First-principles data

Task: estimate the r2SCAN+rVV10 result for the reaction SiH2(NEt2)2 → SiH(NEt2)2* + H* (SiH2(NEt2)2 = bis(diethylamino)silane) at a full inhibitor layer of (dimethylamino)trimethylsilane (bound by SiMe3(NMe2) → SiC5H14N* + ½ H2; 2.0 per nm²) on clean Mo(110) surface (1.54 nm² cell) (remark: the inhibitors move aside, over an unknown barrier).
Answer: reacting Si-H distance at the transition state 2.07 angstrom, reacting Si-Mo distance at the transition state 2.50 angstrom and reacting H-Mo distance at the transition state 3.20 angstrom

Task: estimate the r2SCAN+rVV10 result for the reaction SiH2(NEt2)2 → SiH(NEt2)2* + H* (SiH2(NEt2)2 = bis(diethylamino)silane) at a full inhibitor layer of (dimethylamino)trimethylsilane (bound by SiMe3(NMe2) → SiC5H14N* + ½ H2; 2.0 per nm²) on bare W(110) (1.48 nm² cell) (remark: the inhibitors move aside, over an unknown barrier).
Answer: reacting Si-H distance at the transition state 2.11 angstrom, reacting Si-W distance at the transition state 2.52 angstrom and reacting H-W distance at the transition state 1.78 angstrom